Computed values

We ran LC-ωPBE on a threefold-coordinated Si atom with one dangling bond and three N neighbours, near the interface between Si$_3$N$_4$ and the polar faces of Al$_{0.25}$Ga$_{0.75}$N (5.1 Å into the amorphous Si3N4 from interface 2, the N face, (000-1), of Al0.25Ga0.75N against Si3N4, total charge 0, reaction: Si• + HF → Si-F + H) (remark: one path at one site in one model; the start was held apart, and is no minimum; the path dips below its start; not checked against measurements) and found that its reaction energy (final less initial state) is -0.44 eV. We ran r2SCAN on Si dangling bond back-bonded to two N and one O near the Si$_4$O$_5$N$_2$/Si(001) interface (4.1 Å into the amorphous Si4O5N2 from interface 1, total charge 0, reaction: Si-H + HF → Si-F + H2) (remark: one path at one site in one model; an end point may not be fully relaxed; the products have a lower arrangement; not checked against measurements) and found that its reaction energy (final less initial state) is -0.84 eV. When an O vacancy near the interface of nitrided SiO2 on Si(001) (0.2 Å into the amorphous SiO2 from interface 1, total charge 0, reaction: Si-Si + H2 → Si-H + H-Si) is calculated with HSE06 (remark: one path at one site in one model; an end point may not be fully relaxed; the path dips below its start; not checked against measurements), the reaction energy (final less initial state) is -0.35 eV. When V_O defect in the interface region of a-SiO$_2$ on a-InGaZnO$_4$ (0.1 Å into the amorphous SiO2 from interface 2, total charge +2, reaction: H in the O vacancy + H on a nearby anion → the vacancy + H2) is calculated with r2SCAN (remark: one path at one site in one model; not checked against measurements), the reaction energy (final less initial state) is 1.86 eV. When AsGaIn≡As• near Al$_2$O$_3$ on As-terminated In$_{0.5}$Ga$_{0.5}$As(001) (1.3 Å into the In0.5Ga0.5As from interface 1, the upper As-terminated (001) face of In0.5Ga0.5As against Al2O3, total charge 0, reaction: As• + H2O → As-OH + H) is calculated with r2SCAN (remark: one path at one site in one model; the released atom ends up bonded, not free; an end point may not be fully relaxed; the path dips below its start; not checked against measurements), the reaction energy (final less initial state) is 1.43 eV.